DFT results

Compound	Space group	Case	Theory	Remark	Result
tetragonal BaTiO<sub>3</sub>	P4mm, tetragonal	Cl<sub>O</sub>, Wyckoff site 1b, x = 0.5, y = 0.5, z = 0.04, growth conditions minimizing the defect formation energy	r2SCAN with HSE06 band edges	further charges may be stable; By its imaginary polar vibration the perfect crystal would distort at 0 K, and these numbers are for the undistorted form	energy of formation for net charge +1 with the electron chemical potential at the VBM -1.01 eV
fergusonite YNbO4	C2/c	interstitial Nb	r2SCAN with HSE06 band edges	-	trap level E<sub>t</sub> − E<sub>v</sub> (5+/4+) 2.61 eV; trap depth E<sub>c</sub> − E<sub>t</sub> (5+/4+) 2.63 eV; trap level E<sub>t</sub> − E<sub>v</sub> (4+/3+) 2.65 eV; trap depth E<sub>c</sub> − E<sub>t</sub> (4+/3+) 2.59 eV; trap level E<sub>t</sub> − E<sub>v</sub> (3+/2+) 2.97 eV; trap depth E<sub>c</sub> − E<sub>t</sub> (3+/2+) 2.27 eV
tetragonal AgPdIrF<sub>6</sub>	P4<sub>2</sub>nm, tetragonal	recoil-free γ-ray resonance absorption by iridium-193	r2SCAN meta-GGA	-	iridium quadrupole splitting Δ 1.57 mm/s; V<sub>zz</sub>(Ir) 10.1 ×10²¹ V/m²; quadrupole asymmetry parameter for iridium 0.20
tetragonal YCoNiGe<sub>2</sub>	I-4m2, tetragonal	-	r2SCAN + SOC	-	magnetocrystalline anisotropy constant -0.24 MJ/m³; MCA energy -0.12 meV per magnetic atom
Na5MoO4N	Cmcm	holes	HSE06 + SOC	The holes are so heavy that they may hop rather than move in bands, which the calculation assumes	peak τ-scaled power factor σS²/τ at 300 K 10 ×10¹⁰ W/(m K² s); peak τ-scaled power factor σS²/τ at 600 K 14 ×10¹⁰ W/(m K² s); peak τ-scaled power factor σS²/τ at 900 K 14 ×10¹⁰ W/(m K² s)
trigonal Bi<sub>4</sub>GeSe<sub>7</sub>	P-3m1, trigonal	-	HSE06 + SOC	-	S<sub>undoped</sub>(600 K) -78 μV/K; S<sub>undoped</sub>(900 K) -64 μV/K
trigonal AlSnS<sub>2</sub>	P3m1, trigonal	-	r2SCAN+rVV10	-	visible light transmission (VLT) through a 10 nm film 51 %
tetragonal Ir<sub>2</sub>FeAl	P4/mmm, tetragonal	-	r2SCAN meta-GGA	-	V<sub>zz</sub>(Ir) 1.35 ×10²¹ V/m²; quadrupole asymmetry parameter for iridium 0.00; Ir quadrupolar coupling magnitude 26.6 MHz; maximum iridium nuclear quadrupole resonance (NQR) frequency 13.3 MHz
diamond-cubic Ge	Fd-3m, cubic	Y<sub>Ge</sub>	DD-RSH-CAM	-	trap level E<sub>t</sub> − E<sub>v</sub> (0/1-) 0.01 eV; trap depth E<sub>c</sub> − E<sub>t</sub> (0/1-) 0.68 eV
monoclinic AgAuCl<sub>4</sub>	C2/c, monoclinic	-	r2SCAN+rVV10	-	V<sub>zz</sub>(Au) -1.80 ×10²¹ V/m²; quadrupole asymmetry parameter for gold 0.67; Au quadrupolar coupling magnitude 23.8 MHz; maximum gold nuclear quadrupole resonance (NQR) frequency 12.8 MHz
La2Ni3AuSn4	P-4m2	-	r2SCAN meta-GGA	-	V<sub>zz</sub>(Au) -6.36 ×10²¹ V/m²; quadrupole asymmetry parameter for gold 0.00
monoclinic KBrCl	C2/m, monoclinic	-	r2SCAN+rVV10 shifted to the HSE06 gap	-	ideal solar conversion efficiency of a 0.5 micron thick PV cell without phonon-assisted absorption 0.4 %
tetragonal Hf<sub>3</sub>Pd<sub>12</sub>Au	P4/mmm, tetragonal	recoil-free γ-ray resonance absorption by gold-197	r2SCAN meta-GGA	-	gold quadrupole splitting Δ 0.34 mm/s; V<sub>zz</sub>(Au) 3.17 ×10²¹ V/m²; quadrupole asymmetry parameter for gold 0.00
orthorhombic LaFeRu	Imma, orthorhombic	-	r2SCAN + SOC	-	orbital moment μ<sub>L</sub> of Ru for spins parallel to the a axis 0.006 μB; orbital magnetic moment of ruthenium with spins along [0 1 −0.56] 0.022 μB
tetragonal GdZrSb	I4/mmm, tetragonal	-	DFT (PBEsol)	-	ω<sub>p</sub> for majority-spin electrons 2.6 eV; majority-spin electronic density of states N_↑(E<sub>F</sub>) 0.38 per eV per atom; EPC constant λ (majority spin) 0.46; transport EPC parameter in the majority spin channel 0.44; Drude plasma energy ħω_p in the minority-spin channel 2.0 eV; minority-spin DOS at E<sub>F</sub> 0.62 per eV per atom
Ba2GdO4	I4/mmm	-	r2SCAN meta-GGA	-	Curie temperature 249 K; mean-field critical temperature 315 K; Weiss temperature θ<sub>W</sub> 315 K